r2SCAN+rVV10 predicts that VF5 (P21) has a mh* (∥ b) of 19 mₑ and a hole mass along an axis tilted 15° from [101] of 26 mₑ. r2SCAN predicts that K3Sb2N2O6F7 (C2/m) has a mh* (∥ b) of 11 mₑ and a hole effective mass along c of 16 mₑ. r2SCAN+U predicts that Cs2Ni(SO4)2·6H2O (P21/c) has a hole effective mass mh* at 2° from [001] of 3.9 mₑ and a hole effective mass at 2° from the a* axis of 15 mₑ. r2SCAN+rVV10 predicts that Cd2KCs3Br8 (P-3m1) has a mh* (ab plane) of 2.4 mₑ and a hole effective mass along c of 13 mₑ. r2SCAN+rVV10 predicts that MoTeS (R3m) has a mh* (ab plane) of 0.77 mₑ and a hole effective mass along c of 1.9 mₑ. r2SCAN+rVV10 predicts that UHSe2 (R3m) has a mh* (ab plane) of 4.1 mₑ. r2SCAN predicts that AlGaS3 (Cc) has a hole effective mass mh* at 9° from [001] of 0.68 mₑ, a hole effective mass at 9° from the a* axis of 4.8 mₑ and a mh* (∥ b) of 8.6 mₑ. r2SCAN+rVV10 gives HgSr2P2 (Cmc21) an a-axis hole mass mh,a of 0.19 mₑ, a mh* (∥ b) of 0.76 mₑ and a hole effective mass along c of 1.3 mₑ. r2SCAN+rVV10 gives C21H17NO (P21) a mh* (∥ b) of 3.1 mₑ, a m* of holes at 12° from the a-axis of 5.8 mₑ and a hole effective mass at 12° from the normal to the ab plane of 13 mₑ. r2SCAN+rVV10 predicts that C11H13Cl2N3O8 (P21) has an a-axis hole mass mh,a of 1.8 mₑ. r2SCAN gives Be3ZnKF9 (P-6c2) a hole effective mass along c of 5.8 mₑ. r2SCAN predicts that KSO2Cl (P21) has a hole mass along an axis tilted 15° from [101] of 5.5 mₑ, a mh* (∥ b) of 7.7 mₑ and a hole mass along an axis tilted 13° from [10−1] of 13 mₑ. r2SCAN predicts that cobalt phosphoselenide (P21/c) has a m* of holes at 13° from the a-axis of 0.28 mₑ, a hole effective mass at 13° from the normal to the ab plane of 0.33 mₑ and a mh* (∥ b) of 0.90 mₑ. r2SCAN+rVV10 gives CuRb2HCl6 (I4/mmm) a mh* (ab plane) of 2.2 mₑ and a hole effective mass along c of 1.8 mₑ. r2SCAN+rVV10 predicts that ordered Cs0.5Na2.5Sb (Immm) has an a-axis hole mass mh,a of 0.38 mₑ, a mh* (∥ b) of 1.3 mₑ and a hole effective mass along c of 13 mₑ. r2SCAN+rVV10 gives C11H8BrN3O (P-1) a hole mass along an axis tilted 13° from [111] of 2.7 mₑ, a hole mass along an axis tilted 18° from [1−10] of 4.9 mₑ and a hole mass along an axis tilted 6° from [01−1] of 11 mₑ.